hcp Cu [P63/mmc, no. 194] by r²SCAN → shear modulus G 55.0 GPa, modulus of elasticity 148 GPa, Poisson's ratio 0.35, mass per unit volume 9.22 g/cm³, bulk modulus B 163 GPa, elastic anisotropy index Aᵁ 0.38; vs experiment: Cu (Fm-3m): density 8900 kg/m³ (300 K), bulk modulus 140 GPa (cold-drawn); Cu (fcc, Fm-3m): shear modulus 45 GPa, Poisson's ratio 0.34 (293 K); Cu (phase not stated): Young's modulus 117 GPa (75 K)
Al2 Ca1 Mg2 N4 [Cm, no. 8] by r²SCAN → shear modulus G 82.1 GPa, modulus of elasticity 206 GPa, Poisson's ratio 0.25, mass per unit volume 3.07 g/cm³, bulk modulus B 139 GPa, elastic anisotropy index Aᵁ 0.36
Al1 Mn2 Pt9 [P4/mmm, no. 123] by r²SCAN → shear modulus G 89.0 GPa, modulus of elasticity 237 GPa, Poisson's ratio 0.33, mass per unit volume 17.6 g/cm³, bulk modulus B 233 GPa, elastic anisotropy index Aᵁ 0.31
FeH2C8O8F12 [P-1, no. 2] by r2SCAN+U+rVV10 → shear modulus G 4.9 GPa, modulus of elasticity 12.9 GPa, Poisson's ratio 0.32, mass per unit volume 2.31 g/cm³, bulk modulus B 11.5 GPa, elastic anisotropy index Aᵁ 7.2
YSc2AlN [P4/mmm] by r²SCAN → shear modulus G 83.1 GPa, modulus of elasticity 198 GPa, Poisson's ratio 0.19, mass per unit volume 3.92 g/cm³, bulk modulus B 106 GPa, elastic anisotropy index Aᵁ 0.07
Y12Cu6Ga [Im-3] by r²SCAN → shear modulus G 29.0 GPa, modulus of elasticity 74.6 GPa, Poisson's ratio 0.29, mass per unit volume 5.31 g/cm³, bulk modulus B 58.4 GPa, elastic anisotropy index Aᵁ 0.05
Mg1 N1 Zr3 [Pmmm, no. 47] by r²SCAN → shear modulus G 41.8 GPa, modulus of elasticity 110 GPa, Poisson's ratio 0.32, mass per unit volume 5.42 g/cm³, bulk modulus B 101 GPa, elastic anisotropy index Aᵁ 6.5
Br7 Ga1 Zr1 [Pc, no. 7] by r2SCAN+rVV10 → shear modulus G 4.5 GPa, modulus of elasticity 11.7 GPa, Poisson's ratio 0.30, mass per unit volume 3.73 g/cm³, bulk modulus B 9.1 GPa, elastic anisotropy index Aᵁ 2.1